A (001)-oriented surface of YCu<sub>4</sub> in I4/mmm (6.7 Å film) was studied in DFT (r2SCAN), where its electronic density of states near the Fermi level (within about 0.2 eV) equals 0.413 states/eV per atom. Neutral O in an interstitial position in AuAg<sub>7</sub> in Fm-3m (32-atom cell) was studied in DFT (PBEsol) (remark: doubtful), where its electronic density of states near the Fermi level (within about 0.4 eV) equals 0.282 states/eV per atom. A sheet of InGaSe2 in Imm2 (1 layer) was studied in SevenNet-l3i5+D3(BJ) (machine-learned potential), where its formation energy per atom equals -0.45 eV atom⁻¹. Within DFT (PBEsol), a neutral B vacancy defect in Fe<sub>3</sub>Ni<sub>20</sub>B<sub>6</sub> in Fm-3m (29-atom cell, from the pure elements) is found to have a formation enthalpy of 1.89 eV. Sr<sub>3</sub>Hg<sub>2</sub>SnGe in C2/c was studied in DFT (LDA) (remark: doubtful: it includes the strain energy of another functional's geometry), where its formation energy per atom equals -0.64 eV atom⁻¹. A neutral Pd vacancy defect in Zr<sub>3</sub>Pd<sub>2</sub>Zn<sub>7</sub> in C2/m (36-atom cell, from the pure elements) was studied in r2SCAN+rVV10+SOC (remark: doubtful: it includes the strain energy of another functional's geometry), where its formation enthalpy equals 1.91 eV. ordered BiSe<sub>0.75</sub>S<sub>1.25</sub> in Cm was studied in HSE06+D3, where its avg. NN distance (Se) equals 2.366 Å and its avg. NN distance (S) equals 2.434 Å. Within DFT (PBEsol), the (11-20) surface of VW2CN2 in P-6m2 (8.5 Å film) is found to have a vacuum work function of 4.69 eV.